formula; case; method; remark; log10 of the rate constant of crossing the barrier in s⁻¹ (from the adsorbed state, 25 °C); log10 of the rate constant of crossing the barrier in s⁻¹ (from the adsorbed state, 250 °C); log10 of the rate constant of crossing the barrier in s⁻¹ (from the adsorbed state, 600 °C)
α-cristobalite SiO2(101) at a single-silanol coverage of 4.9 groups/nm²; etch step (*O)3Si(NH2) + H2O(g) → (*O)2Si(NH2)(OH) + *OH (H2O breaking the Si-O back bond), lateral cell size: 1.63 nm²; transition-state theory on HSE06-D3(BJ)//r2SCAN+rVV10 with a ωB97M-V cluster correction; r2SCAN+rVV10 missed its lab check on barriers; -17.5; -4.7; 2.1